Simulation summary

Within HSE12s, the (11-20) surface of Nb3WCN3 in P3m1 (4.4 Å film) is found to have a workfunction of 4.01 eV.
Within HSE03+SOC, the (110) surface plane of TaRh2Ga in P4/mmm (slab thickness = 6.1 Å) is found to have a workfunction of 4.50 eV.
An isolated sheet of ordered HfSe0.5Te1.5 in Pm (3 ML) was studied in rVV10, where its workfunction equals 4.92 eV.
Within r2SCAN+SOC, the (100) surface plane of Pt3Pd7 in C2/m (slab thickness = 13.7 Å) is found to have a workfunction of 4.97 eV.
Within BEEF-vdW, Pb substituting for Ga (next to 1 In, 2 S and 1 Se) in a sheet of In3Ga3SSe5 (1 in 9) is found to have a workfunction of 5.23 eV.
A thin film exposing the (010) face of Ti3V2C5 (roughly 8 Å in thickness, outermost Ti sites occupied by Cr) was studied in PBEsol, where its workfunction equals 4.45 eV.
Within r2SCAN+rVV10, the (11-20) surface of MoRu4Co in P-6m2 (5.4 Å film) is found to have a workfunction of 4.52 eV.
Within r²SCAN, the (001) surface of FePd2Ni6 in C2/m (10.8 Å film) is found to have a workfunction of 4.71 eV.